First-principles data

revPBE gives SiO2 (silicon(IV) oxide) [P6222, #180] (remark: doubtful: it includes the strain energy of another functional's geometry) an energy of formation of -2.53 eV per atom. Experimentally, SiO2 (crII) has a formation enthalpy of -910.7 kJ/mol (298.15 K).

DFT-PBE gives Ge1 N4 Si1 Sn1 [P21/m, #11] (remark: doubtful: it includes the strain energy of another functional's geometry) an energy of formation of -0.18 eV per atom.

AM05 predicts that Sn2PbCdZnSe5 [Cm] (remark: doubtful: it includes the strain energy of another functional's geometry) has an energy of formation of -0.45 eV per atom.

SevenNet-0+D3(BJ) (machine-learned potential) predicts that Bi4 S6 Sb4 Se3 Te3 [Pm, #6] has an energy of formation of -0.30 eV per atom.

PET-OMat-S (machine-learned potential) gives Hf1 Si2 Ti1 [Pmn21, #31] an energy of formation of -0.78 eV per atom.

SevenNet-0+D3(BJ) (machine-learned potential) gives a nanosheet of HfNI (hafnium nitride iodide) [R-3m, #166] (1 layer thick) an energy of formation of -1.65 eV per atom.

PW91 gives Rb2Tl2BrCl5 [I4mm] (remark: doubtful: it includes the strain energy of another functional's geometry) an energy of formation of -1.31 eV per atom.

DFT-PBEsol gives Ga1 In1 N2 [R-3m, #166] an energy of formation of 0.03 eV per atom.

PET-OMat-S (machine-learned potential) predicts that Hf4Tl2Sn [Cmmm] has an energy of formation of 0.10 eV per atom.

PET-MAD-S 1.6 (machine-learned potential) predicts that Cd4 Hg2 S1 Se1 Te4 [C2, #5] has an energy of formation of -0.48 eV per atom.

PET-OMAD-S (machine-learned potential) predicts that C49 zirconium disilicide has an energy of formation of -0.76 eV per atom. When it is measured, the formation enthalpy is -162 kJ/mol.

optB88-vdW gives a nanosheet of S3 Se1 W2 [Pmc21, #26] (1 layer thick) (remark: doubtful: it includes the strain energy of another functional's geometry) an energy of formation of -0.81 eV per atom.